Calculated properties

Compound; Space group; System; Method; Remark; Result
gaseous WH; -; name: tungsten monohydride; binary-encounter-Bethe (BEB) theory on Hartree-Fock orbitals with an ωB97M-V threshold; "not checked against measurements; its ionization threshold is unsure"; "electron-impact ionization rate coefficient (Maxwellian electrons, kT = 2 eV) 8.7e-16 m³/s; electron-impact ionization rate coefficient (Maxwellian electrons, kT = 3 eV) 4.8e-15 m³/s; electron-impact ionization rate coefficient (Maxwellian electrons, kT = 5 eV) 2.2e-14 m³/s"
Zn2SiO4 glass; -; reaction Si-O + NH3 → Si-NH2 + H-O of one molecule with one Si-O bond, attack at Si with 4 O nearest neighbors, breaking a typical 1.61 Å bond to O, which has 1 Si and 2 Zn neighbors and bond angles of 108° and 143° with that bond; r2SCAN+rVV10; "this method missed its lab check on reaction energies; a learned potential made the glass; other bonds change too; the search is unsure in glasses with a metal; the attacked bond doesn't fully break"; "free energy of reaction (each gas at 1 bar, 25 °C) 1.86 eV; free energy of reaction (each gas at 1 bar, 400 °C) 2.51 eV; free energy of reaction (each gas at 1 bar, 900 °C) 3.34 eV"
gaseous WCl5(NiPr2)⁺; -; doublet, cation of: pentachloro(diisopropylamido)tungsten; ωB97X-D3(BJ); the ion is at best metastable; largest Cl-W-N angle 180 degrees
a-GaZnO (Ga:Zn = 2:1); -; Zn atom (bonded to 4 O at 1.90 to 2.15 Å), pristine, quenched model 3; HSE06 on r2SCAN geometries; "such values missed their lab check; a learned potential made the glass; the sign means little, as η is near 1"; quadrupole coupling C_Q of ⁶⁷Zn 21.2 MHz
ordered Mg0.25Zn0.75Se; P-43m, No. 215; point defect C_Mg, ordered alloy; r2SCAN; the spin is unsure; "unpaired electrons (charge +2) 0.0; unpaired electrons (charge +1) 1; unpaired electrons (charge 0) 0.0; unpaired electrons (charge -1) 1; local moment on the C atom (charge +1, in its PAW sphere) 0.43 μB; local moment on the C atom (charge -1, in its PAW sphere) 0.11 μB"
CH2NH on Al-terminated NiAl(100); -; -; optB88-vdW//rev-vdW-DF2; the same calculation in rev-vdW-DF2 missed its lab check; "adsorption energy (negative if bound) -2.89 eV; formation energy (against CH4(g), NH3(g) and H2(g)) -0.55 eV"
intermediate minimum on the potential energy surface for the gas-phase ligand exchange HfHI3 + BH3 → HfH2I2 + BH2I; -; singlet state, old and new bonds both present; ωB97M-V//ωB97X-D3(BJ); not checked against measurements; enthalpy at 298 K relative to the separated reactants -96.5 kJ/mol
ligand-exchange reaction Pt(CH2CHCH2)2(g) + SiH3N(CH3)2(g) → Pt(CH2CHCH2)(N(CH3)2)(g) + SiH3CH2CHCH2(g); -; -; ωB97M-V//ωB97X-D3(BJ); not checked against measurements; transition-state enthalpy at 298 K (relative to the separated reactants, singlet path, step 2 of 2) 97.1 kJ/mol